Simulation summary

Q: What does MGGAC give for Sr<sub>4</sub>BiBr<sub>5</sub> (strontium bismuth bromide) (No. 12)?
A: The calculated band gap is 1.99 eV.

Task: estimate the SOGGA result for neutral Ti on the Ta site in Ti<sub>2</sub>TaAg<sub>3</sub>Al<sub>6</sub> intermetallic (No. 107) (48-atom cell, chemical potentials of the pure elements) (remark: doubtful: it includes the strain energy of another functional's geometry).
Answer: formation energy E<sub>f</sub> -0.40 eV

Q: What does HISS give for Au3Cu12Zn10Ag2 (Fmm2) (middle pair)?
A: The average DOS within approximately ±0.4 eV of the Fermi level is 0.237 states/eV per atom.

Q: What does r²SCAN give for the (001) face of NbSn intermetallic (No. 63) (4.4 Å thick film)?
A: The average DOS within approximately ±0.2 eV of the Fermi level is 0.926 states/eV per atom.

Q: What does r²SCAN give for CdSnWO<sub>6</sub> (cadmium tin tungsten oxide) (No. 102)?
A: The hole eff. mass (directional harmonic avg.) is 2.045 m_0.

Task: estimate the AM05 result for Co substituting for Ru in Ca2RuNiGe2 (P-4m2) (1 in 4) (remark: doubtful: it includes the strain energy of another functional's geometry).
Answer: energy of substitution 0.18 eV

Task: estimate the PBEsol result for the neutral Ag vacancy (4-fold site) in La<sub>2</sub>Ag<sub>3</sub>Zn<sub>4</sub>In intermetallic (No. 115) (30 atoms per supercell).
Answer: average DOS within approximately ±0.4 eV of the Fermi level 0.697 states/eV per atom

Task: estimate the HSE06 result for a Sn-for-Mg substitution in antifluorite dimagnesium carbide (1/32 substitution) (remark: doubtful).
Answer: total spin magnetic moment of the cell 0.500 μB and largest local magnetic moment (spin contribution) 0.048 μB